Calculated properties

B2 IrAl [Pm-3m]; PBE; polycrystalline P-wave velocity 5.131 km/s; aggregate shear-wave velocity V_S 2.596 km/s; Debye temperature from elastic wave velocities 361.9 K
rock-salt barium telluride; PBEsol; polycrystalline P-wave velocity 3.260 km/s; aggregate shear-wave velocity V_S 1.839 km/s; Debye temperature from elastic wave velocities 175.5 K
CoCuAl2 [Fm-3m]; EAM (force field); polycrystalline P-wave velocity 4.456 km/s; aggregate shear-wave velocity V_S 1.972 km/s; Debye temperature from elastic wave velocities 279.4 K
CsCl-type MgAg; PET-OMat-S (machine-learned potential); polycrystalline P-wave velocity 4.105 km/s; aggregate shear-wave velocity V_S 2.182 km/s; Debye temperature from elastic wave velocities 274.3 K
NiOs₃Al₄ [Im-3m]; PBEsol; polycrystalline P-wave velocity 5.649 km/s; aggregate shear-wave velocity V_S 2.995 km/s; Debye temperature from elastic wave velocities 422.6 K
NbTaMo2 [Fm-3m]; PET-MAD-S 1.6 (machine-learned potential); polycrystalline P-wave velocity 4.738 km/s; aggregate shear-wave velocity V_S 2.527 km/s; Debye temperature from elastic wave velocities 328.1 K
TiAl3-type TaGa₃; PBEsol; polycrystalline P-wave velocity 4.946 km/s; aggregate shear-wave velocity V_S 2.876 km/s; Debye temperature from elastic wave velocities 382.0 K
B2AsSb [P-4m2], +2% biaxial strain in the (100) plane; PBEsol; polycrystalline P-wave velocity 6.467 km/s; aggregate shear-wave velocity V_S 4.179 km/s; Debye temperature from elastic wave velocities 539.4 K